Calculated properties

We ran DFT-HSE06 on MnGa2S2Se2 (P1) (remark: without LO-TO splitting) and found that its highest optical phonon frequency at Γ is 347 cm-1.
We ran DFT-r2SCAN on ZnGa2STe2Se (P1) and found that its calculated Eg (direct) is 1.427 eV.
We ran PBEsol+D3 on ordered BeZnS₀.₅Te₁.₅ (P4̄m2) and found that its electron effective mass m* is 0.22 m₀.
When Na3In2GaO6 (C2/m) (on the lattice of Ag3In2GaO6) is calculated with SevenNet-l3i5 (machine-learned potential), the lowest optical phonon frequency at Γ (imaginary shown as negative) is -145.3 cm-1.
We ran DFT-PBEsol on rhombohedral bismuth ([11̄00] axis strained uniaxially by +1.5%) and found that its lowest optical phonon frequency at Γ (imaginary shown as negative) is 58.91 cm-1.
When the rubidium yttrium indium sulfide RbY₂InS₄ (P6̄m2) (+1% isotropic strain within the (112̄0) plane) is calculated with TASK, the calculated Eg (direct) is 3.389 eV.
We ran DFT-r2SCAN on NbMo₃ intermetallic (P4/mmm) and found that its lattice constant a is 4.505 Å, its unit cell dimension c is 3.185 Å, its ρ_calc is 9.784 g cm⁻³, its mean distance to the closest neighbouring atom is 2.758 Å and its mean interatomic distance between molybdenum and its 8 nearest neighbouring atoms is 2.758 Å.
When ordered TaVGe₀.₅Si₀.₅ (P4mm) is calculated with PET-MAD-S 1.6 (machine-learned potential), the elastic tensor component C44 is 106.0 GPa and the Hill-averaged Poisson ratio is 0.329.